First-principles data

RuI adsorbed on Al-terminated RuAl(100) by rev-vdW-DF2 => nearest surface Al distance from adsorbate Ru 2.46 Å, shortest Ru(adsorbate)–Ru(surface) bond length 3.02 Å, adsorbate Ru–I bond length 2.53 Å